Task: estimate the r²SCAN+rVV10 result for I4/mmm MoSi2(001) on C2/c SrSiO3(11-1) (remark: this method failed a lab check: work of separation).
Answer: separation work 0.86 J/m²

Task: estimate the r²SCAN+rVV10 result for cubic ZnSe (110) on top of orthorhombic BaMgF4 (010).
Answer: separation work 0.62 J/m², minimum atom–atom distance between film and substrate 2.14 Å and interface dipole (ID) 1.08 eV